DFT results

* ZnInAlO4 [#63], Mg-for-Al substitution (MgAl): r2SCAN with HSE06 band edges (remark: further charges may be stable) N_unpaired (q = 0) 1, N_unpaired (q = -1) 0.00
* C15H12Br2N2O3 [#9], Br vacancy defect (VBr), site 4a at 0.09 0.27 0.56: r2SCAN+rVV10 with HSE06 band edges N_unpaired (q = 0) 1, N_unpaired (q = -1) 0.00
* La3ZnGaSe7 [#173], Ni-for-Zn substitution (NiZn): r2SCAN+rVV10 with HSE06 band edges N_unpaired (q = 0) 2, N_unpaired (q = -1) 1, N_unpaired (q = -2) 0.00
* LiCa2C3H [#127], B-for-C substitution (BC), site 2d at 0 0.5 0: r2SCAN with HSE06 band edges (remark: further charges may be stable) N_unpaired (q = 0) 1, N_unpaired (q = -1) 0.00
* monoclinic SrNb2O6, Nb vacancy defect (VNb), site 4e at 0.48 0.03 0.36: r2SCAN with HSE06 band edges N_unpaired (q = +1) 0.00, N_unpaired (q = 0) 1, N_unpaired (q = -5) 0.00
* Sr2ZnN2 [I4/mmm], Al on Zn's site: r2SCAN with HSE06 band edges N_unpaired (q = +1) 0.00, N_unpaired (q = 0) 1
* Si5O(PO4)6 [#148], Mn-for-Si substitution (MnSi), site 6c at 0 0 0.43: r2SCAN with HSE06 band edges (remark: further charges may be stable) N_unpaired (q = +1) 2, N_unpaired (q = 0) 3, N_unpaired (q = -1) 4, N_unpaired (q = -2) 5
* Zn2GaPN4 [#82], Ga vacancy defect (VGa): r2SCAN with HSE06 band edges N_unpaired (q = +3) 0.00, N_unpaired (q = +1) 0.00, N_unpaired (q = 0) 3, N_unpaired (q = -1) 2, N_unpaired (q = -2) 1, N_unpaired (q = -3) 0.00
* Mg2GeSiN4 [Pmn21], Al on Mg's site: r2SCAN with HSE06 band edges N_unpaired (q = +1) 0.00, N_unpaired (q = 0) 1, N_unpaired (q = -1) 0.00
* CdGa4As4Se [R3m], Cd vacancy: r2SCAN with HSE06 band edges (remark: further charges may be stable) N_unpaired (q = -1) 1, N_unpaired (q = -2) 0.00
* BaSi6ON8 [#44], antisite O on the N sublattice (ON), site 4c at 0.23 0 0.44: r2SCAN with HSE06 band edges N_unpaired (q = +1) 0.00, N_unpaired (q = 0) 1, N_unpaired (q = -1) 0.00
* 3C-SiC [F-43m], Mn on Si's site: r2SCAN with HSE06 band edges N_unpaired (q = +1) 2, N_unpaired (q = 0) 3, N_unpaired (q = -1) 4
* PrHo3S6 [#11], N-for-S substitution (NS), site 2e at 0.39 0.25 0.56: r2SCAN with HSE06 band edges (remark: further charges may be stable) N_unpaired (q = 0) 1, N_unpaired (q = -1) 0.00
* Ca2SiS4 [#62], S interstitial (S_{i}): r2SCAN with HSE06 band edges N_unpaired (q = +2) 0.00, N_unpaired (q = +1) 1, N_unpaired (q = 0) 0.00, N_unpaired (q = -2) 0.00
* alphaII-VO(PO4), vanadium vacancy defect (Va_{V}): r2SCAN+rVV10 with HSE06 band edges (remark: further charges may be stable) N_unpaired (q = +1) 0.00, N_unpaired (q = 0) 1, N_unpaired (q = -1) 0.00, N_unpaired (q = -5) 0.00
* RhSbS3 [Pnma], interstitial Rh: r2SCAN with HSE06 band edges (remark: further charges may be stable) N_unpaired (q = +3) 0.00, N_unpaired (q = +2) 1, N_unpaired (q = 0) 1, N_unpaired (q = -1) 0.00
* BaNbSbO6 [#163], W-for-Nb substitution (WNb): r2SCAN with HSE06 band edges N_unpaired (q = +1) 0.00, N_unpaired (q = 0) 1, N_unpaired (q = -1) 0.00
* 1T-HfS2, S interstitial (S_{i}): r2SCAN+rVV10 with HSE06 band edges N_unpaired (q = +2) 0.00, N_unpaired (q = +1) 1, N_unpaired (q = 0) 0.00
* α-Mg2V2O7, vanadium interstitial: r2SCAN with HSE06 band edges N_unpaired (q = +4) 1, N_unpaired (q = +3) 2, N_unpaired (q = +2) 1
* 2H-WSe2, Br-for-Se substitution (BrSe): r2SCAN+rVV10 with HSE06 band edges N_unpaired (q = +1) 0.00, N_unpaired (q = 0) 1
* Au2(SeO3)2(SeO4) [#36], Li at an interstitial site (Li_{i}): r2SCAN+rVV10 with HSE06 band edges (remark: further charges may be stable) N_unpaired (q = +1) 0.00, N_unpaired (q = 0) 1
* NbS4 [C2/c], Br on S's site, site 8f at 0.01 0.15 0.02: r2SCAN+rVV10 with HSE06 band edges (remark: further charges may be stable) N_unpaired (q = 0) 1, N_unpaired (q = -1) 0.00
* Ca3SbBO3 [#194], La-for-Ca substitution (LaCa), site 2b at 0 0 0.25: r2SCAN with HSE06 band edges (remark: further charges may be stable) N_unpaired (q = +1) 0.00, N_unpaired (q = 0) 1
* Au3ScO6 [P-1], Cr on Sc's site: r2SCAN with HSE06 band edges N_unpaired (q = +1) 2, N_unpaired (q = 0) 3
* AgZn2InTe4 [#121], Mn-for-Zn substitution (MnZn): r2SCAN+rVV10 with HSE06 band edges N_unpaired (q = 0) 5
* Mg4CdS5 [#119], Li-for-Cd substitution (LiCd): r2SCAN with HSE06 band edges N_unpaired (q = +1) 0.00, N_unpaired (q = 0) 1, N_unpaired (q = -1) 0.00
* Ba(ClO3)2·H2O [#15], K-for-Ba substitution (KBa): r2SCAN with HSE06 band edges (remark: further charges may be stable) N_unpaired (q = 0) 1, N_unpaired (q = -1) 0.00
* Bi2SiO5 [Cmc21], Si vacancy: r2SCAN with HSE06 band edges N_unpaired (q = -2) 0.00, N_unpaired (q = -4) 0.00
* Zn4V2O9 [P21], Zn vacancy, site 2a at 0.26 0.38 0.74: r2SCAN with HSE06 band edges (remark: further charges may be stable) N_unpaired (q = +2) 2, N_unpaired (q = 0) 0.00, N_unpaired (q = -2) 0.00
* Na2HfSi2O7 [P-1], Nb on Hf's site: r2SCAN with HSE06 band edges N_unpaired (q = +1) 0.00, N_unpaired (q = 0) 1, N_unpaired (q = -1) 2
* Ba6Te3SeS2 [#12], Se vacancy defect (VSe): r2SCAN+rVV10 with HSE06 band edges (remark: further charges may be stable) N_unpaired (q = +2) 0.00, N_unpaired (q = +1) 1, N_unpaired (q = 0) 0.00
* Ba3Al2F12 [Pnnm], interstitial Al: r2SCAN with HSE06 band edges N_unpaired (q = +3) 0.00, N_unpaired (q = +2) 1, N_unpaired (q = +1) 0.00, N_unpaired (q = 0) 1, N_unpaired (q = -1) 0.00, N_unpaired (q = -3) 0.00